Simulation summary

diamond cubic silicon (space group Fd-3m), Au_Si–Se_Si complex, charge +1, spin 1, about C3v symmetry, nucleus: Si with 4 Si at 2.34 to 2.36 Å, 3.86 Å from the atom with the most spin, mean of 6 alike | DD-PBE0 on HSE06 geometries (remark: the ground state is unsure; the isotropic part lacks core polarization) | isotropic part of the ²⁹Si hyperfine tensor: -7.11 MHz | axial component b of the ²⁹Si hyperfine tensor (A∥ = a + 2b): -2.12 MHz
4H-SiC (space group P63mc), interstitial Rh, 4H polytype, charge +1, spin 1, about C3v symmetry, nucleus: Si with 4 C at 1.86 to 1.95 Å and 1 Rh at 2.57 Å, 2.57 Å from the atom with the most spin, mean of 3 alike | HSE06 (remark: the ground state is unsure; the isotropic part lacks core polarization) | isotropic part of the ²⁹Si hyperfine tensor: -11.7 MHz | axial component b of the ²⁹Si hyperfine tensor (A∥ = a + 2b): 0.79 MHz